NiMnSTe [R3m] | TASK (remark: doubtful) | magnetic moment: 0.91 μB/atom
Cd4HgS4Se [Imm2], (010) surface, 4.2 Å film | DFT (PBEsol) | surface energy: 0.31 J/m2
MgS [P63mc], (10-10) surface, 3.5 Å film | PET-OMat-S (machine-learned potential) | surface energy: 0.72 J/m2
Co5Fe2Ge [Pbam] | MACE-MPA-0 (machine-learned potential) | lowest optical phonon at the zone centre (negative if imaginary): 45.62 cm⁻¹